First-principles data

Crystal & Space group & Theory & E_form [eV atom⁻¹] \\
\hline
MgCd4S3Se2 & R3m & PBEsol & -0.76 \\